Simulation summary

We ran PW91 on MoW$_2$HfSi$_4$ (#47) (under 10 GPa) and found that its density of states within about 0.2 eV of the Fermi level is 0.527 states/eV per atom.
We ran DFT (r2SCAN) on L10 CuAu (biaxial ε$_∥$ = +0.5%, (001) plane) and found that its density of states within about 0.2 eV of the Fermi level is 0.284 states/eV per atom and its mean in-plane stress, positive in tension is 0.665 GPa.
We ran DFT (r2SCAN) on Ti3Nb3SnSb (R3) (on the lattice of Zr3Nb3SnSb) and found that its computed band gap is 0.00 eV.
When ZnNiBa (#62) is calculated with DFT (PBE), the lattice constant a is 7.416 Å, the lattice constant b is 4.223 Å and the lattice constant c is 9.331 Å.